Computed values

HfPt4Se9Te in P3m1
functional: optB88-vdW
average volume per atom: 23.3 Å³/atom